Calculated properties

r2SCAN on HSE06 geometries gives the boron–chromium complex (B_Si–Cr_i) in c-elemental silicon (charge 0, spin 5/2, about C3v symmetry, nucleus: Si with 4 Si at 2.36 to 2.41 Å and 1 Cr at 2.79 Å, 2.79 Å from the atom with the most spin, mean of 3 alike) (remark: the isotropic part lacks core polarization) a ²⁹Si a_iso of 0.19 MHz and a b(²⁹Si) (A∥ = a + 2b) of -1.50 MHz.

PBEsol on r2SCAN geometries predicts that indium diffusing by the vacancy mechanism in titanium disilicide (TiSi2) [#70] (occupying the Si lattice site, associated with a missing Si atom, lattice constants in the order c > b > a) (remark: not checked against measurements) has an E_b(solute–vacancy), with E_b > 0 for attraction of 0.45 eV.

PBE0-D3(BJ)//ωB97X-D3(BJ) predicts that gaseous TaF2Cl3 (name: trichlorodifluorotantalum) (remark: not checked against measurements) has an ionisation energy (vertical) of 12.01 eV, an adiabatic ionization energy of 10.54 eV, an EA (vertical) of 1.51 eV, an adiabatic electron affinity of 2.25 eV and a vertical detachment energy of the anion of 2.72 eV.

r2SCAN ΔSCF gives Al on Ga's site next to Sn on In's site in InGaZnO4 [P2/m] (Ga and Zn ordered in rows, charge +1, on the In site with 6 O at 2.17 to 2.23 Å, atom: Sn with 6 O at 2.08 to 2.14 Å, part of the defect) (remark: such values missed their lab check, which had only other elements) a Sn 3d core-level binding energy shift relative to substitutional Sn on the Ga site in charge state +1 of -0.29 eV, an initial-state Sn 3d binding-energy shift with respect to the Sn_Ga defect with charge +1 of -0.26 eV and a final-state contribution to the Sn 3d core-level shift relative to Sn on the Ga site in charge state +1 of -0.03 eV.